We ran PBEsol ΔSCF on r2SCAN+rVV10 geometries on a C atom (bonded to 3 H and N; one of 2 alike) of intact adsorbed HNMe2 on hydroxylated monoclinic HfO2(001) surface (7.6 bridging OH/nm²) (areal coverage of 0.95 per square nanometer) (remark: its lab check passed, but had no case like this) and found that its C 1s core-level binding energy (CLBE, from the surface's pre-adsorption vacuum level, aligned to one measured peak) is 290.53 eV.
We ran r2SCAN ΔSCF on r2SCAN+rVV10 geometries on a C atom (bonded to 3 H and Al; one of 2 alike) of intact adsorbed AlMe2(OiPr) on bare α-quartz SiO2(0001), closed by siloxane bridges (coverage 0.70 per nm²) (remark: its lab check passed, but had no case like this) and found that its C 1s core-level binding energy (CLBE, from the surface's pre-adsorption vacuum level, aligned to one measured peak) is 289.02 eV.
We ran PBEsol ΔSCF on r2SCAN+rVV10 geometries on a C atom (bonded to 2 F and 2 C; one of 4 alike) of intact adsorbed octafluorocyclobutane on bare m-ZrO2(-111) surface (areal coverage of 0.75 per square nanometer) (remark: its lab check passed, but had no case like this) and found that its C 1s core-level binding energy (CLBE, from the surface's pre-adsorption vacuum level, aligned to one measured peak) is 296.52 eV.
When a C atom (in a molecule with no bond to the surface; bonded to 3 H and C; one of 6 alike) of intact adsorbed 2,2,6,6-tetramethyl-3,5-heptanedione (enol) on α-Al2O3 (0001) (hydroxylated, bridging OH: 15.3 nm⁻²) (areal coverage of 0.73 per square nanometer) is calculated with PBEsol ΔSCF on r2SCAN+rVV10 geometries (remark: its lab check passed, but had no case like this), the C 1s core-level binding energy (CLBE, from the surface's pre-adsorption vacuum level, aligned to one measured peak) is 289.68 eV.
When a C atom (in a molecule with no bond to the surface; bonded to 2 H and 2 C; one of 2 alike) of intact adsorbed trimethyl(pyrrolidino)silane on H/Ru(0001) (1 ML, fcc hollow) (areal coverage of 0.99 per square nanometer) is calculated with r2SCAN ΔSCF on r2SCAN+rVV10 geometries (remark: its lab check passed, but had no case like this), the C 1s core-level binding energy relative to EF (calibrated against one experimental peak) is 284.30 eV.
When a C atom (in C5H4F3O2, which has no bond to the surface; bonded to 3 F and C) of reacted trifluoroacetylacetone (enol) (split into C5H4F3O2 (with no bond to the surface) and H (on N)) on β-Si3N4(0001) with 6.0 NH2 and 6.0 NH per nm² (coverage 0.67 per nm²) is calculated with HSE06 ΔSCF on r2SCAN+rVV10 geometries (remark: its lab check passed, but had no case like this; other products may be lower; less sure, as electrons probably drifted into a level that the hole pulls down), the C 1s core-level binding energy (CLBE, from the surface's pre-adsorption vacuum level, aligned to one measured peak) is 296.31 eV.